We ran r²SCAN on orthorhombic SrMgSi (space group Pnma, #62) and found that its hole effective mass along the a axis is 0.35 m_e, its m_h* along b is 0.42 m_e and its hole eff. mass (c direction) is 0.55 m_e.